Fe on Si's site in Si2N2O [Cmc21] (charge +1, spin 3/2, about C1 symmetry, nucleus: N with 2 Si at 1.75 to 1.76 Å and 1 Fe at 1.79 Å, 1.79 Å from the atom with the most spin) was studied in HSE (remark: the ground state is unsure), where its ¹⁴N HFC principal value A$_{ii}$ (lowest in magnitude) equals -5.04 MHz, its nitrogen-14 hyperfine interaction tensor eigenvalue with the middle absolute value equals 5.26 MHz, its A(¹⁴N) principal value (largest in magnitude) equals 12.9 MHz and its core polarisation term of the ¹⁴N isotropic HFCC equals 0.62 MHz.
Within HSE, Ge on Si's site in beta-Si3N4 [P63/m] (charge -1, spin 1/2, about Cs symmetry, nucleus: N with 3 Si at 1.74 Å, 3.0 Å from the atom with the most spin) (remark: this charge is never the stable one) is found to have a ¹⁴N HFC principal value A$_{ii}$ (lowest in magnitude) of 3.36 MHz, a nitrogen-14 hyperfine interaction tensor eigenvalue with the middle absolute value of 3.39 MHz, an A(¹⁴N) principal value (largest in magnitude) of 6.00 MHz and a core polarisation term of the ¹⁴N isotropic HFCC of -0.64 MHz.
Within HSE, C on N's site in wurtzite AlN [P63mc] (charge +1, spin 1, about C1 symmetry, nucleus: N with 4 Al at 1.87 to 1.91 Å, 3.09 Å from the atom with the most spin, mean of 3 alike) is found to have a ¹⁴N HFC principal value A$_{ii}$ (lowest in magnitude) of 0.19 MHz, a nitrogen-14 hyperfine interaction tensor eigenvalue with the middle absolute value of 0.22 MHz, an A(¹⁴N) principal value (largest in magnitude) of 5.90 MHz and a core polarisation term of the ¹⁴N isotropic HFCC of -1.77 MHz.